acid-base equilibrium [SbF3(OH)]⁻ + H2O ⇌ H⁺ + [SbF3(OH)2]²⁻ in water by r2SCAN-D4/SMD//B3LYP-D4 with no outer waters and a literature proton hydration energy (remark: the same calculation in ωB97M-V/SMD missed its lab check; the method's mean absolute error on like measurements is 4.0 log units) → pK_a at 25 °C 19.5
InGaZnO4 (P2/m), missing O atom, Ga and Zn ordered in rows, charge +2, on the O site with 1 Ga at 1.94 Å and 3 In at 2.21 to 2.23 Å, atom: Ga with 4 O at 1.83 to 1.89 Å, 5.1 Å from the defect by r2SCAN ΔSCF (remark: such values missed their lab check, which had only other elements) → Ga 2p core-level shift relative to the perfect crystal 0.86 eV, initial-state contribution to the Ga 2p core-level shift relative to the perfect crystal 0.88 eV, core-hole screening component of the gallium 2p XPS chemical shift vs. the defect-free crystal -0.02 eV
surface reaction CH3C_ads → CH2C_ads + H_ads on single-crystal Mo(111) by rev-vdW-DF2 → stretched C-H bond length in the TS geometry (bond breaking) 1.54 angstrom, TS imaginary mode frequency with a frozen slab (absolute value) 985 cm-1, transition-state net Bader charge of the adsorbate -1.20 e, ZPE correction to the forward barrier -0.13 eV
Al0.75Sc0.25N (wurtzite), Mg content 8.33% and Si content 8.33% of cation sites, stress-free, one quasi-random Al28Sc12Si4Mg4N48 cell, single domain by PBEsol (remark: not checked against measurements) → 33 component of the piezoelectric stress tensor e 2.39 C/m², 31 component of the piezoelectric stress tensor e -0.73 C/m², 15 component of the piezoelectric stress tensor e -0.30 C/m², substrate-clamped piezoelectric coefficient (e31,f) -2.11 C/m²
pristine Ru(0001), O atom (in CO; bonded to C; one of 2 alike) of the adsorbed product of the step W(CO)5* → W(CO)4* + CO* (earlier: W(CO)6 dissociates at its bond to CO), coverage 0.99 per nm² by r2SCAN+rVV10 (remark: the product may have lower forms) → length of the O–C bond 1.15 angstrom, height relative to the topmost heavy atom of the surface before adsorption 3.1 angstrom
interstitial Cl in amorphous In-Ga-Zn oxide (In:Ga:Zn = 5:1:3), charge -1, as a chloride ion, with Cl bonded to In at 2.71 Å, In at 2.76 Å, In at 2.85 Å by r²SCAN (remark: a learned potential made the glass) → wavenumber of the highest harmonic normal mode of the defect in a frozen host 238 cm-1, QTAIM charge of that Cl atom -0.71 e
amorphous SiO2 with 4.1 OH per nm², C atom (in a molecule with no bond to the surface; bonded to 3 H and C; C-C 1.52 Å) of intact adsorbed (2,4-dimethylpentadienyl)(ethylcyclopentadienyl)ruthenium, coverage 0.69 per nm² by PBEsol ΔSCF on r2SCAN+rVV10 geometries (remark: its lab check passed, but had no case like this; one small patch, and a learned potential made the glass; the surface is metastable, as it has a lower form) → E_B(C 1s) (adsorbate-free surface E_vac = 0, calibrated to one experimental line) 289.81 eV
a-InGaZnO (In:Ga:Zn = 4:1:1), In atom (bonded to 5 O; to 6 O without the defect; 2.42 Å from the defect) at an O vacancy (charge +2; the missing O was bonded to 3 In and 1 Zn; nearest metals In at 2.3 Å, In at 2.4 Å, In at 2.4 Å, Zn at 2.7 Å and Ga at 3.6 Å) by HSE06 on r2SCAN geometries (remark: such values missed their lab check, which had only other elements; a learned potential made the glass; includes a lasting rearrangement of the glass) → ¹¹⁵In NMR quadrupolar coupling parameter C_Q 279 MHz
reaction Ni(Me-amd)* → Ni(CH3NC(CH3)NCH2)* + H* on Ni(111), Me-amd: N,N'-dimethylacetamidinate by r2SCAN+rVV10//rev-vdW-DF2 (remark: the same calculation in rev-vdW-DF2 missed its lab check) → barrier height from the adsorbed reactant to the transition state 0.79 eV
4-layer-thick MoS2 nanosheet with AbA-CaC-BcB-CbC stacking order, sites lettered from the bottom, anions in capitals by LDA (remark: not checked against measurements) → atom-averaged electrostatic potential of layer 2 minus that of layer 1 (counting from the bottom) 96.2 mV, atom-averaged electrostatic potential of layer 3 minus that of layer 2 (counting from the bottom) 80.8 mV, atom-averaged electrostatic potential of layer 4 minus that of layer 3 (counting from the bottom) -13.7 mV
t-phase Hf0.5Zr0.5O2 (P42/nmc) with 6.25% Sr (cation-site basis) and 3.12% compensating O vacancies (O-site basis), stress-free, one quasi-random Hf15Zr15Sr2O62 cell by LDA (remark: not checked against measurements; the tetragonal cell is distorted, and is tetragonal only on average) → direction-averaged optical permittivity 5.22
Rh (Fm-3m), Ti_Rh at the (111) CTB by r²SCAN → Bader charge of Ti at the site nearest the fault plane 1.54 e, nearest-neighbor distance of Ti on the site nearest the fault plane 2.669 angstrom, net atomic charge of Ti from Bader analysis, far from the fault 1.55 e, shortest interatomic distance to Ti at a site far from the fault 2.669 angstrom, defect relaxation volume away from the fault, in the bulk-like region 1.0 Å3